cubic NaTaO3 in Pm-3m (applied [110]–[001] shear of +4.5%) was studied in DFT (LDA), where its calculated E_gap equals 2.13 eV. Experimentally, unstrained NaTaO3 (perovskite, Pnma) has a band gap of 4.0 eV (approximate).